First-principles data

LAK on r2SCAN geometries predicts that a Ga atom (bonded to 4 O; 2.56 Å from the defect) at an O vacancy holding one H (charge +1; as H on metal; the missing O was bonded to 2 In and 2 Ga; nearest metals Ga at 1.9 Å, In at 2.2 Å, Ga at 2.6 Å, In at 2.8 Å and In at 3.5 Å) in amorphous InGaZnO4 cooled from the melt at 270 K/ps (remark: such values missed their lab check; a learned potential made the glass) has a ⁷¹Ga quadrupolar coupling constant C_Q of 31.6 MHz.
LAK on r2SCAN geometries gives a Ga atom (neighbours O at 1.83, 1.88 and 1.88 Å; H at 1.52 Å; nearest metal Ga at 3.03 Å; 1.52 Å from the defect) at interstitial H (charge -1; as H on metal; nearest metals Ga at 1.5 Å, Ga at 2.9 Å, Ga at 2.9 Å, Ga at 3.0 Å and Ga at 3.0 Å) in amorphous Ga2O3 (remark: such values missed their lab check; a learned potential made the glass; usually not the lowest form at this charge; includes a lasting rearrangement of the glass) a ⁷¹Ga quadrupolar coupling constant C_Q of -29.0 MHz and an electric-field-gradient (EFG) asymmetry η of 0.09.